Computed values

## Sc2PtSn in P21/m, (010) surface, 4.4 Å film
DFT-r2SCAN results
nearest-neighbor distance averaged over all atoms: 2.658 Å
slab thickness between the outermost nuclei: 2.924 Å
minimum interatomic distance: 2.540 Å

## W2SnS4Se2, 2D slab
DFT-PBEsol results
remark: doubtful
ionization potential: 5.4 eV

## (100)-oriented BaAg3In surface in I4mm, tetragonal, 5.0 Å slab
DFT-r2SCAN results
nearest-neighbor distance averaged over all atoms: 2.867 Å
slab thickness between the outermost nuclei: 3.076 Å
minimum interatomic distance: 2.737 Å

## ordered CuIn0.5Al0.5Te2 in I-42m, tetragonal
DFT-HSE06 results
formation energy: -0.5 eV/atom

## (11-20)-oriented Ti2GaC surface in R-3m, rhombohedral, 4.6 Å slab
DFT-PBEsol results
γ_surf: 2.6 J m⁻²

## Mg2Cd4Se5Te in P1, triclinic, I_Se (site 5 of 5), 1 in every 20 substituted
MACE-MPA-0 (machine-learned potential) results
substitutional energy: 0.8 eV

## RuAsO4 in I41md, S substituting for O (next to 2 As and 1 Ru), 1 in 16
HISS results
DOS within ~0.4 eV of E_F: 0.169 states/eV per atom

## (100)-oriented YGeS surface in I4/mmm, tetragonal, 3.7 Å slab
DFT-PBEsol results
calculated electronic band gap: 0.0 eV

## Hf2Ni2AlSb in I-42d, tetragonal
PBEsol+DMFT results
long-time d-shell moment in the paramagnet (maximum over sites): 0.020 μ_B
highest instantaneous on-site magnetic moment of the d electrons: 1.008 μ_B

## Ti6CuSe2 in P-62m, hexagonal
r2SCAN+SOC results
mean atomic volume: 16 Å3/atom

## TaNb3Mo in P-1, Bi substituting for Ta, 1 in 6
DFT-HSE06 results
DOS within ~0.4 eV of E_F: 0.797 states/eV per atom

## IrNi in R-3m, (10-10) surface, 5.3 Å film
vdW-DF results
remark: doubtful
WF: 4.6 eV

## Pd2Ge in P31m, trigonal, Sn_Pd (11-fold site), 1 in every 18 substituted
rev-vdW-DF2 results
remark: doubtful: it includes the strain energy of another functional's geometry
substitutional energy: 1.6 eV

## (101)-oriented Pd4Si surface in P4/nbm, tetragonal, 9.1 Å slab
HISS results
calculated electronic band gap: 0.0 eV

## ordered In0.375Ga0.625P in Cm, monoclinic, Cd_Ga (site 2 of 5), 1 in every 15 substituted
DFT-r2SCAN results
calculated largest gap near E_F: 1.072 eV
calculated occupied-unoccupied gap: 0.000 eV

## Ba2PdZn4Ge3 in C222, orthorhombic, Ga_Zn (site 3 of 3), 1 in every 12 substituted
DFT-r2SCAN results
substitutional energy: -0.2 eV

## (11-20)-oriented La3GeS2 surface in P-3m1, trigonal, 4.2 Å slab
SOGGA results
remark: doubtful
DOS within ~0.2 eV of E_F: 0.479 states/eV per atom

## SrPt2Zn4 in P42/mnm, neutral Sr interstitial, 28-atom cell
DFT-HSE06 results
DOS within ~0.4 eV of E_F: 0.239 states/eV per atom

## Sr2PdGa10 in I4/mmm, tetragonal, Na_Sr, 1 in every 4 substituted
DFT-r2SCAN results
substitutional energy: 1.6 eV

## Sc2NiCu6 in C2/m, monoclinic
DFT-r2SCAN results
minimum interatomic distance: 2.542 Å

## Hf2TiS4Se2 in P-3m1, trigonal, Bi_Se, 1 in every 8 substituted
r2SCAN+D3(BJ) results
calculated occupied-unoccupied gap: 0.000 eV

## SrMg3Cu8 in P3m1
DFT-HSE06 results
DOS within ~0.4 eV of E_F: 0.286 states/eV per atom

## Cu2ZnGeTe4 in I-4, Ni substituting for Cu (site 2 of 2), 1 in 10
PBEsol+DMFT results
long-time d-shell moment in the paramagnet (maximum over sites): 0.736 μ_B
highest instantaneous on-site magnetic moment of the d electrons: 1.033 μ_B

## ZrCoNiZn in F-43m, cubic
OFR2 results
calculated electronic band gap: 0.0 eV